Crystal  Symmetry  Theory  Result
triclinic Gd2Ge2O7  P1  HSE  calculated direct band gap 5.21 eV; calculated E_g^SOC 5.21 eV
rhombohedral ordered ZnTe0.5Se0.5 (11-20) surface  R3m  r²SCAN  valence band maximum below the vacuum level 5.53 eV